Calculated properties

formula, symmetry, system, method, remark, m_e* [mₑ]
C₁₈H₁₆N₂O₄, P1̄, at a pressure of 4.5 GPa, r2SCAN+D3(BJ)-ATM, -, 2.40
W₂MoS₄Te₂, Cm, "+2% [010] uniaxial strain, lateral dimensions fixed", rev-vdW-DF2, doubtful, 0.71
Mg2Zn4SeTe5, P3m1, -, LDA, -, 0.13
Rb2HgSnSe4, I-42m, -, HLE16, -, 0.72
YSc₂AlN₄, C2/m, +1% (010) biaxial strain, PBEsol, doubtful: the gap is so narrow that the bands may be inverted, 0.27
Mg2CdHgTe4, I-4, -3% biaxial strain in the (001) plane, TASK, -, 0.26
Rb₂PdH₆, Fm3̄m, -, PBEsol, -, 0.71
C₅FeS₅, C2/c, at a pressure of 2 GPa, HSE12, doubtful, 3.38
Cs₂PbHgCl₆, Fm3̄m, -, PBEsol, -, 0.27
YGaO₃, Imma, -, rMGGAC, -, 0.82
AgAlS2, Pna21, -1.5% uniaxial strain along [001], PBEsol, -, 0.21
SnGe4SiN8, I-4, -, PBEsol, -, 0.22